Calculated properties

Compound  Symmetry  Theory  Magnetic moment per atom [Bohr magnetons per atom]
Fe5Zn4  I4/mmm  DFT (r2SCAN)  1.44
monoclinic YWO4  C2  r2SCAN+U  0.00
Co2FeCl6  Ibam  r2SCAN+U+rVV10  0.00
triclinic C12H8MnN6O5  P-1  r2SCAN+rVV10  0.00
tetragonal Ti5Co4Au  P4/mmm  DFT (r2SCAN)  0.45
orthorhombic CoNiSi  Pnma  DFT (r2SCAN)  0.00
monoclinic ZnNiGaO4  C2/c  r2SCAN+U  0.00
apatite-type Ba5Mn3O12F  -  r2SCAN+U  0.10